EAM (force field) gives FePd2Pt in Fm-3m (2 GPa) a volume per atom of 13.6 Å³/atom.